Simulation summary

Formula; Symmetry; Method; Result
C14H8CdN4O4; P2_1/c, #14; hybrid DFT (HSE06); calculated band gap 4.40 eV
EuLuCuS3; Cmcm, #63; DFT (r2SCAN); atomic volume 20.5 Å3/atom
MgZr4Au5; P4/mmm, #123; DFT (r2SCAN); magnetic moment per atom 0.00 μB per atom
Ni3Cu2Ga8; Cmmm, #65; DFT (r2SCAN); "wavelength of the reflectance dip 540 nm; minimum reflectance of the dip 54 %"
Ta5Sb; Cmmm, #65; DFT (r2SCAN); "average Bader volume of Ta 17.6 Å3; average Bader volume of Sb 22.5 Å3"
PbMnO(BO3); Pnma, #62; r2SCAN+U shifted to the HSE06 gap; "refractive index n (λ → ∞) 2.08; electronic dielectric constant 4.34; 589 nm refractive index 2.17; long-wavelength birefringence 0.145; 589 nm birefringence 0.173; photon energy at which the direct absorption coefficient reaches 1 μm⁻¹ 2.78 eV"
YAg6Si2; P4/mmm, #123; DFT (r2SCAN); formation enthalpy -0.20 eV/atom
NiCu5Au6; Immm; DFT (r2SCAN); "Ni 3d orbital occupancy per atom 9.0; E_F-referenced center of mass of the occupied Ni 3d partial DOS -0.99 eV; Cu 3d orbital occupancy per atom 9.8; E_F-referenced center of mass of the occupied Cu 3d partial DOS -2.51 eV; Au 5d orbital occupancy per atom 9.7; E_F-referenced center of mass of the occupied Au 5d partial DOS -4.85 eV"
ScHf3Pt12; P4/mmm, #123; DFT (r2SCAN); "NN Hf–Pt separation 2.79 Å; closest Pt–Pt contact distance 2.82 Å; NN Sc–Pt separation 2.83 Å"
SrCu9Al4; I4/mcm, #140; DFT (r2SCAN); maximum ρλ over the transport axes 16.2 ×10⁻¹⁶ Ω m²
Ta2NbMo5; I4/mmm, #139; DFT (r2SCAN); maximum ρλ over the transport axes 8.95 ×10⁻¹⁶ Ω m²
NaInGeTe4; I-4, #82; r2SCAN+rVV10 shifted to the HSE06 gap; "ordinary index n_o at 589 nm (E ⊥ c) 3.39; refractive index along the c axis at 589 nm 3.23"